{"formula": "pyrochlore Y₂Mn₂O₇", "xc": "r2SCAN+U", "bulk modulus [GPa]": 205}
{"formula": "Cu₁₅O₁₂(AsO₄)₂", "sg": "C2/m, monoclinic", "xc": "DFT-r2SCAN", "bulk modulus [GPa]": 152}
{"formula": "Cs₃FeI₃Br₂F", "sg": "Pc, monoclinic", "xc": "r2SCAN+U", "bulk modulus [GPa]": 10}
{"formula": "ZnInSnSb₃", "sg": "P3m1, trigonal", "xc": "DFT-r2SCAN", "bulk modulus [GPa]": 44}
{"formula": "ThFe3Ni2", "sg": "P6/mmm", "xc": "DFT-r2SCAN", "bulk modulus [GPa]": 144}
{"formula": "V₆ZnIn", "sg": "P4/mmm, tetragonal", "xc": "DFT-r2SCAN", "bulk modulus [GPa]": 136}
{"formula": "Sr₃Mo₂O₇", "sg": "C2/c, monoclinic", "xc": "r2SCAN+U", "bulk modulus [GPa]": 146}
{"formula": "Rb₂ThIrO₆", "sg": "R3, rhombohedral", "xc": "DFT-r2SCAN", "bulk modulus [GPa]": 53}
{"formula": "Cr2Co4P3", "sg": "Pnma", "xc": "DFT-r2SCAN", "bulk modulus [GPa]": 188}
{"formula": "MnCoAl₂", "sg": "P4₂/mmc, tetragonal", "xc": "DFT-r2SCAN", "bulk modulus [GPa]": 110}
{"formula": "TiVPd2Si2", "sg": "P21/m", "xc": "DFT-r2SCAN", "bulk modulus [GPa]": 169}
{"formula": "ZnFeO₂", "sg": "P4̄m2, tetragonal", "xc": "r2SCAN+U", "bulk modulus [GPa]": 139}
{"formula": "Mg₂HfZrO₆", "sg": "R3, rhombohedral", "xc": "DFT-r2SCAN", "bulk modulus [GPa]": 158}
{"formula": "TiV2Si", "sg": "P42/mmc", "xc": "DFT-PBEsol", "bulk modulus [GPa]": 181}
{"formula": "Cd₂AlAsS₂", "sg": "Imm2, orthorhombic", "xc": "r2SCAN+rVV10", "bulk modulus [GPa]": 66}
{"formula": "Mg₄Co₈Si₁₆O₃₉(OCN)F₉", "sg": "P1, triclinic", "xc": "r2SCAN+U+rVV10", "bulk modulus [GPa]": 39}